DFT results

When the reaction [C2H5O]* + HfCl4 → Cl* + [C2H5O]HfCl3 at a full inhibitor layer of ethanol (bound by EtOH + OH* → C2H5O* + H2O; 4.7 per nm²) on a-Ta₂O₅ (4.7 OH/nm²) (cell footprint 1.27 nm²) is calculated with HSE06-D3(BJ)//r2SCAN+rVV10 (remark: not checked against measurements; in the adsorbed product the ligand only bridges to the surface; one patch of a glass that a learned potential made; the slab has a lower form), the energy change of reaction from isolated reactants to adsorbed products is -1.24 eV.

When the formation of OH* and H* from H₂O* on the Ru(0001) slab with EtCp preadsorbed at a surface density of 1.9 nm⁻² (1.59 nm² of surface per periodic cell) is calculated with optB88-vdW//rev-vdW-DF2 (remark: the same calculation in rev-vdW-DF2 missed its lab check on clean surfaces' barriers), the E_TS − E_IS, with the adsorbed reactant as initial state is 0.62 eV and the transition-state energy relative to the separately adsorbed products is 1.16 eV.

We ran r2SCAN+rVV10 on free-standing SnO₂ in the rutile structure (P42/mnm, (101) slab, thickness = 6 cation layers) (1 added O (peroxo) per side per 27 Å² cell) (remark: not checked against measurements) and found that its mean cation Bader charge Q_B in cation layer 1 from the surface, averaged over the upper and lower faces is 2.48 e, its mean cation Bader charge Q_B in cation layer 2 from the surface, averaged over the upper and lower faces is 2.60 e and its mean cation Bader charge Q_B in cation layer 3 from the surface, averaged over the upper and lower faces is 2.60 e.

We ran ωB97M-V/SMD//B3LYP-D4 on the aqueous cleavage of the Si-N bond of Si(NH2)3-N(SiH3)2 (a cluster model of silicon nitride) by NH3 (3 further explicit waters, etchant at 1 mol/L, associative path) (remark: this method missed its lab check; the change with temperature is unreliable; ωB97M-V's Si-N barriers are far below those from measured etch rates) and found that its activation free energy at 80 °C (largest rise from the reactants or any earlier minimum) is 129.9 kJ mol⁻¹ and its common logarithm of the transition-state theory (TST) rate per bond per second in 1 molar etchant at 80 °C is -6.3.

When cluster of 5 Al atoms on Co(0001) (lowest-energy isomer identified, without surface reaction) is calculated with r2SCAN+rVV10 (remark: this method missed its lab check; a larger cell may hold a lower, longer shape), the cluster binding energy per atom vs. separated adatoms on the surface (positive = bound) is 0.23 eV, the detachment energy of one atom to an isolated adatom is 0.47 eV, the formation energy per atom relative to the bulk metal is -0.41 eV, the E_b = (E_slab + n E_atom − E_cluster/slab)/n is 4.15 eV and the fragmentation energy into adsorbed clusters of 3 and 2 atoms is 0.59 eV.

We ran HSE06 on r2SCAN geometries on an O atom (bonded to 1 In and 3 Zn; 3.36 Å from the defect) at an O vacancy (charge 0; the missing O was bonded to 1 Ga and 3 Zn; nearest metals Ga at 1.6 Å, Zn at 1.8 Å, Zn at 1.8 Å, Zn at 3.1 Å and Ga at 3.4 Å) in amorphous phase of InGaZnO₄ (3 K/ps quench) (remark: such values missed their lab check; a learned potential made the glass) and found that its ¹⁷O quadrupole coupling C_Q (eQV_zz/h) is 3.16 MHz.

When an O vacancy with added N near the interface of amorphous Al2O3 on bixbyite In2O3(001) (5.2 Å into the amorphous Al2O3 from interface 1) is calculated with TASK (remark: one site in one model; shallow levels aren't counted; the passivant doesn't stay bonded at the defect; includes a wider rearrangement of the stack), the thermodynamically stable charge state q at E_F = E_v of bixbyite In₂O₃ is 4 e and the equilibrium charge state (E_F at the CBM of bixbyite-type In₂O₃) is -1 e.

We ran transition-state theory on r2SCAN+rVV10 on the ligand transfer F* + BCl3 → Cl* + BFCl2, which hands Cl to a top Al atom (originally bonded to 5 F) on five-coordinate site of α-AlF₃(011̄2) (simulation cell with a 1.92 nm² cross-section parallel to the surface) (remark: this method missed its lab check on barriers; a lower path may exist; the products lie above the transition state; the saddle may be that of another motion) and found that its log10 k_ads→TS (s⁻¹) at 150 °C, adsorbed state as reactant is 7.3, its log10 k_ads→TS (s⁻¹) at 250 °C, adsorbed state as reactant is 8.4 and its log10 k_ads→TS (s⁻¹) at 350 °C, adsorbed state as reactant is 9.1.

When a Hf atom (in C4H11HfN2; bonded to 2 N and C, and to 2 O of the surface) of the adsorbed product of the step O-Hf(NMe2)3* → O-Hf(NMe2)(NMeCH2)* + HNMe2 (earlier: Hf(NMe2)4 binds at O-H and loses NMe2 as HNMe2) on hydroxylated (1̄11) surface of monoclinic HfO₂ with 2.3 terminal and 2.3 bridging OH groups per nm² (coverage = 0.76/nm2) is calculated with r2SCAN ΔSCF on r2SCAN+rVV10 geometries (remark: its lab check passed, but had no case like this; its calibration, in a metal, may not carry over; the product may have lower forms; less sure for a transition metal in a compound), the Hf 4f7/2 core-level binding energy (CLBE, from the surface's pre-adsorption vacuum level, aligned to one measured peak) is 20.46 eV.

When aniline adsorbed on bare Cu(100) (coverage 0.99 per nm², intact) is calculated with rev-vdW-DF2 (remark: the same calculation in r2SCAN+rVV10 missed its lab check), the binding energy to the surface (negative if bound) is -1.03 eV.

We ran transition-state theory on r2SCAN+rVV10 on methoxo(methyl)bis(methylcyclopentadienyl)hafnium adsorbed on amorphous SiO2 with 4.1 Si-CH3 per nm² (1.45 nm² cell, gas at 10 Pa) (remark: not checked against measurements; one patch of a glass that a learned potential made; the slab may have a lower form) and found that its log10 θ_eq of the intact molecule at 250 °C, neglecting reactions is -8.4.

When the point defect Ce_Zr in tetragonal ZrO₂ is calculated with HSE06 (remark: less sure for a partly filled d or f shell; the host's gap may be too narrow; not checked against measurements), the acceptor level (-1/0) above E_v is 3.69 eV and the acceptor level (-1/0) below E_c is 2.04 eV.